{"formula": "CaY2CrO6", "sg": "R-3", "case": "-2% (0001) biaxial strain", "xc": "AM05", "density of states N(E) averaged over approximately E_F ± 0.2 eV [states/eV per atom]": 0.562, "spin polarization around the Fermi energy [%]": 100, "largest local magnetic moment (spin contribution) [μ_B]": 1.898}
{"formula": "Zr2Nb3C2N3", "sg": "R3m", "case": "pressurized to 12 GPa", "xc": "AM05", "density of states N(E) averaged over approximately E_F ± 0.2 eV [states/eV per atom]": 0.317}
{"formula": "B2 TiRu", "sg": "Pm-3m", "xc": "PBE", "density of states N(E) averaged over approximately E_F ± 0.2 eV [states/eV per atom]": 0.272, "mean carrier speed at the Fermi energy [10⁵ m/s]": 6.329, "polarization-averaged intraband plasma energy [eV]": 4.713, "⟨ρλ⟩ (orientational average) [10⁻¹⁶ Ω m²]": 15.56}
{"formula": "zeta′-Ag2Ga", "xc": "PBEsol", "remark": "doubtful", "density of states N(E) averaged over approximately E_F ± 0.2 eV [states/eV per atom]": 0.298}
{"formula": "PdNiSi", "sg": "P3m1", "xc": "LDA", "density of states N(E) averaged over approximately E_F ± 0.2 eV [states/eV per atom]": 0.418}
{"formula": "GaAlNAs", "sg": "R3m", "case": "ε_[0001] = +0.5%, uniaxial", "xc": "r2SCAN", "density of states N(E) averaged over approximately E_F ± 0.2 eV [states/eV per atom]": 0.129}
{"formula": "FeIrNi2", "sg": "Pmm2", "case": "pressurized to 12 GPa", "xc": "PBE", "remark": "doubtful", "density of states N(E) averaged over approximately E_F ± 0.2 eV [states/eV per atom]": 1.123}
{"formula": "IrPdNi2Si2Ge2", "sg": "Pm", "xc": "r2SCAN", "density of states N(E) averaged over approximately E_F ± 0.2 eV [states/eV per atom]": 0.289}